Simulation summary

Crystal	Symmetry	System	Functional	Result
Y2Ni3MnGe4	P-4m2	-	r2SCAN	mean atomic volume 16 Å³/atom
Ni6CoW	P4/mmm	-	PBEsol	density of states N(E) averaged over approximately E_F ± 0.2 eV 1.324 states/eV per atom; spin polarisation in the vicinity of the Fermi level -68.36 %; maximum local spin moment 1.778 Bohr magnetons
BiInKH	P3m1	-	HSE06	calculated VBM–CBM gap 0.5 eV
rock-salt mercury(II) oxide	-	I4/mmm before relaxation	r2SCAN	density of states N(E) averaged over approximately E_F ± 0.2 eV 0.375 states/eV per atom; Fermi-surface average of v_F 3.023 10⁵ m/s; total energy with respect to the NaCl-type structure 0.00 meV atom⁻¹
VTlF8	Amm2	under uniaxial strain of -1% in the [001] direction	HSE06	calculated smallest direct gap 4.182 eV; elastic strain energy 0.167 meV atom⁻¹; uniaxial tensile stress (negative in compression) -0.261 GPa
CdSn2S3	I4/mmm	I4mm configuration	r²SCAN+D3(BJ)	density of states N(E) averaged over approximately E_F ± 0.4 eV 0.061 states/eV per atom; E − E(I4/mmm ordering) 0.000 meV atom⁻¹
Ga5NPAs3	P1	Cm-type order, 42% pairs of dissimilar atoms	PET-OMat-S (machine-learned potential)	mean atomic volume 20 Å³/atom
Cd2Hg3S5	R3m	+2.4% uniaxial strain along [1-100]	r2SCAN	mean atomic volume 26 Å³/atom
InY3N2	P63/mmc	P = 12 GPa	r2SCAN	dilatation ΔV/V -8.754 %
Ni4Pt4RuFe	P4mm	(110) biaxial strain, ε = +1.5%	HSE06	net magnetization 1.0 Bohr magnetons per atom
LiGaTe2	I4/mcm	-	r2SCAN	density ρ 5.068 g cm⁻³; average nearest-neighbour interatomic distance 2.829 Å; lattice constant a 8.024 Å; c-axis lattice parameter 6.755 Å; ⟨d_NN⟩ (Li site, 10-fold coordination) 3.393 Å
Al3BAs4	R3m	-	revTPSS	mean atomic volume 21 Å³/atom